Computed values

Within r²SCAN, InGa6As7 (R3m) (-0.8% biaxial strain in the (0001) plane) is found to have a calculated bandgap of 0.50 eV.

Within r²SCAN0, super-tetragonal BiFeO3 is found to have a calculated bandgap of 4.33 eV.

Within GGA-PBEsol, intermetallic FeRu3Al12 (No. 38) (under biaxial strain of -2.25% in the (001) plane, other dimensions fixed) is found to have a calculated bandgap of 0.00 eV.

Within HSE12, ordered Hg0.4Cd0.6Se0.8Te0.2 (No. 44) (under biaxial strain of +2% in the (100) plane, other dimensions fixed) is found to have a calculated bandgap of 0.79 eV.

nickel silver indium antimonide (Ni3Ag6InSb) (No. 8) (uniaxial [010] strain of -0.5%) was studied in GGA-PBEsol, where its calculated bandgap equals 0.00 eV.

Within GGA-PBEsol, intermetallic PtNi4 (No. 139) (FM ordering) is found to have a calculated bandgap of 0.00 eV.

Within HSE, Mg3Se2Sn3Te4 (No. 12) (+3% strain along the [001] axis, no transverse cell relaxation) is found to have a calculated bandgap of 0.42 eV.

intermetallic Mg3HfTi2Ag6 (No. 65) was studied in SCAN, where its calculated bandgap equals 0.00 eV.

potassium hafnium oxide (KHf3O2) (No. 71) was studied in HSE, where its calculated bandgap equals 0.00 eV.

TiSnTaS6 (P3m1) (-0.5% uniaxial strain along [11-20]) was studied in HSE06+D3(BJ), where its calculated bandgap equals 0.00 eV.

Hf2S4Se2Ti (No. 8) (under biaxial strain of +1% in the (001) plane) was studied in r²SCAN+D3(BJ), where its calculated bandgap equals 0.59 eV.

Na2BrI (Imma) was studied in GW (G₀W₀@PBEsol), where its calculated bandgap equals 5.67 eV.